We ran r2SCAN on LaAgSbF in P4/nmm (-3% [001] uniaxial strain) and found that its a is 4.340 Å, its length of lattice vector c is 8.997 Å, its crystal density is 7.596 g/cm³, its average nearest-neighbour interatomic distance is 2.732 Å, its shortest center-to-vertex distance in the Ag coordination polyhedron is 2.845 Å and its maximum first-shell bond length around silver is 3.069 Å.
We ran PBEsol on BaAu intermetallic in Pnma (+0.75% [010] uniaxial strain) and found that its density of electronic states g(E) within roughly 0.2 eV on either side of the Fermi level is 0.624 states/eV per atom, its total energy per atom referenced to zero strain is 0.136 meV/atom and its uniaxial stress (tension positive) is 0.176 GPa.
When C5H8Te3 in C2/c is calculated with HSE06+D3, the a is 11.90 Å, the b is 8.662 Å, the length of lattice vector c is 9.932 Å, the crystal density is 2.972 g/cm³, the average nearest-neighbour interatomic distance is 1.328 Å and the lattice angle β of the conventional cell is 100.0 degrees.
We ran r2SCAN on TlIn4I5 in R-3m (remark: doubtful) and found that its electron effective mass is 0.29 mₑ.
We ran PBEsol on HfCuIr2Co2Al2 in P-4m2 (-3% biaxial strain in the (001) plane) and found that its density of electronic states g(E) within roughly 0.2 eV on either side of the Fermi level is 0.512 states/eV per atom, its total energy per atom referenced to zero strain is 13.02 meV/atom and its direction-averaged in-plane stress σip (positive for tension) is -4.275 GPa.
When Pd5Ag intermetallic in C2/m (+2% equibiaxial strain in (001)) is calculated with r2SCAN (remark: doubtful), the total energy per atom referenced to zero strain is 9.424 meV/atom.
When C7H3ClN2O2 in P-1 (+0.75% biaxial strain in the (001) plane) is calculated with r²SCAN+rVV10, the electron effective mass is 7.32 mₑ.
When Ag4Fe2Sn2Se7S in Pm (P = 4 GPa) is calculated with HSE12s, the computed energy gap is 1.3 eV.